Formula	Symmetry	System	Method	Remark	Result
TaNbWMo	F-43m	+1.5% uniaxial strain along [001]	MS1	-	volume 16.6 Å³ per atom
GdInS2	R-3m	-	MS-B86bl	-	formation energy -1.34 eV per atom
Sr3Bi2Te6	R-3m	-	r2SCAN+D3(BJ)	-	formation energy -1.21 eV per atom
Ag3RbS2	C2/m	-	EV93	-	mean electron effective mass 0.29 electron masses
Ni4Ru3Al	Pmmm	-	GGA-PBEsol	-	density of states within about 0.2 eV of the Fermi level 1.157 states/eV per atom
CH4	I-43m	at a pressure of 1 GPa	vdW-DF	without LO-TO splitting	highest zone-center phonon frequency 3057 cm⁻¹
orthorhombic B4Fe	-	uniaxial strain ∥ [010]: +3%	MACE-MPA-0 (machine-learned potential)	-	energy relative to the unstrained cell 11.34 meV/atom; uniaxial stress, positive in tension 16.71 GPa
TaRhAu	I4mm	-3.6% biaxial strain in the (001) plane, other dimensions held	r²SCAN	-	density of states within about 0.2 eV of the Fermi level 0.532 states/eV per atom; mean Fermi velocity 4.111 10⁵ m/s; energy relative to the unstrained cell 78.56 meV/atom; mean in-plane stress, positive in tension -23.23 GPa
Hf2SnTe6	C2/m	-	AM05	doubtful: it includes the strain energy of another functional's geometry	formation energy -0.54 eV per atom
Pb2Te3	P1	-	SevenNet-l3i5 (machine-learned potential)	-	bulk modulus 18 GPa
LaPt2Zn2	I4/mmm	-	LDA	-	calculated band gap 0.00 eV
Cd2O8STe	P-4m2	-	GGA-PBEsol	-	lattice constant a 6.128 Å; lattice constant c 8.678 Å; density 2.611 g/cm³; mean distance to the nearest neighbour 1.722 Å; shortest distance from Cd to its first shell of neighbours 2.111 Å; longest distance from Cd to its first shell of neighbours 2.133 Å
BaLaO8P2	P-3m1	-	GGA-PBEsol	-	density 3.819 g/cm³; mean distance to the nearest neighbour 1.720 Å; lattice constant a 5.452 Å; lattice constant c 7.875 Å; mean distance from the La site to its 6 nearest neighbours 2.368 Å
Cu3Ti2	I4/mmm	under biaxial strain of +0.5% in the (001) plane	EAM (force field)	-	energy relative to the unstrained cell 0.065 meV/atom; mean in-plane stress, positive in tension 0.229 GPa
BeZnSeTe	P2221	-	HISS	-	calculated band gap 2.75 eV
C4CoMgN4Se4	I-4	-	GGA-PBEsol	-	mean electron effective mass 2.04 electron masses